SbNO (space group I2$_{1}$2$_{1}$2$_{1}$) (-1.5% axial strain in the [001] direction) was studied in DFT (r2SCAN), where its hole effective mass m$_{h}$* harmonically averaged over directions equals 2.982 m_e, its E$_{strain}$ equals 0.207 meV per atom and its σ$_{uniaxial}$ (tensile > 0) equals -0.220 GPa.
Ca$_{2}$CdPSb (space group Cmc2$_{1}$) (-1% axial strain in the [100] direction) was studied in DFT (r2SCAN), where its hole effective mass m$_{h}$* harmonically averaged over directions equals 0.422 m_e, its E$_{strain}$ equals 0.797 meV per atom and its σ$_{uniaxial}$ (tensile > 0) equals -0.884 GPa.
Within DFT (r2SCAN), SNF3 (space group Pnma) is found to have a hole effective mass m$_{h}$* harmonically averaged over directions of 3.516 m_e.
Within DFT (r2SCAN), KAgHgS$_{2}$ (space group C2/m) (under biaxial strain of +1.5% in the (010) plane) (remark: doubtful) is found to have a hole effective mass m$_{h}$* harmonically averaged over directions of 0.348 m_e.
Within DFT (r2SCAN), TeSeO$_{4}$ (space group Ima2) is found to have a hole effective mass m$_{h}$* harmonically averaged over directions of 1.551 m_e.
VPO$_{5}$ (space group P4$_{2}$/mbc) was studied in r²SCAN+D3(BJ), where its hole effective mass m$_{h}$* harmonically averaged over directions equals 4.377 m_e.
A sheet of ordered SnSe$_{0.5}$Te$_{0.5}$ (isotropic in-plane strain of -1%) was studied in DFT (LDA), where its hole effective mass m$_{h}$* harmonically averaged over directions equals 0.153 m_e.
Within DFT (r2SCAN), TlSbF$_{6}$ (space group R$\bar{3}$) is found to have a hole effective mass m$_{h}$* harmonically averaged over directions of 3.633 m_e, a G$_{VRH}$ of 9.78 GPa, a Young's modulus (Voigt–Reuss–Hill average) of 25.52 GPa, a C$_{11}$ of 43.85 GPa and a C$_{12}$ of 15.14 GPa.
Sr$_{3}$WO$_{6}$ (space group C2/m) was studied in LMBJ, where its hole effective mass m$_{h}$* harmonically averaged over directions equals 2.829 m_e.
Within TASK, Cd$_{2}$LuSbO$_{6}$ (space group C2/m) (cell parameters taken from Ca$_{2}$LuSbO$_{6}$) (remark: doubtful) is found to have a hole effective mass m$_{h}$* harmonically averaged over directions of 2.131 m_e.
Al$_{2}$Ti$_{2}$O$_{7}$ (space group C2/c) (at 3 gigapascals) was studied in DFT-PBEsol (remark: doubtful), where its hole effective mass m$_{h}$* harmonically averaged over directions equals 2.834 m_e.
KRb2Ag3O6 (space group C2/m) was studied in BLYP+D3 (remark: doubtful), where its hole effective mass m$_{h}$* harmonically averaged over directions equals 1.659 m_e.
Within TPSS, InB3N4 (space group Amm2) (+1.5% biaxial strain in the (010) plane, other dimensions held) is found to have a hole effective mass m$_{h}$* harmonically averaged over directions of 0.397 m_e, an E$_{strain}$ of 7.475 meV per atom and a ⟨σ$_{∥}$⟩ (tension positive) of 8.373 GPa.
AuS$_{2}$I (space group C222$_{1}$) was studied in DFT (LDA) (remark: doubtful: it relaxed to a cell whose proportions differ from the given one's by over 8%), where its hole effective mass m$_{h}$* harmonically averaged over directions equals 1.161 m_e.
Within DFT (r2SCAN), Pb4CdSe2Te3 (space group R3m) is found to have a hole effective mass m$_{h}$* harmonically averaged over directions of 0.607 m_e.
Within mBJ, orthorhombic GaNaTe₂ (space group Cccm) (remark: doubtful) is found to have a hole effective mass m$_{h}$* harmonically averaged over directions of 0.684 m_e.